{"compound": "ordered In₀.₅Ga₀.₁₂₅Al₀.₃₇₅N", "space_group": "Cm", "system": "neutral N vacancy (site 3 of 8), 32-atom supercell, referenced to the pure elements", "method": "SevenNet-l3i5+D3(BJ) (machine-learned potential)", "E_form [eV]": 4.37}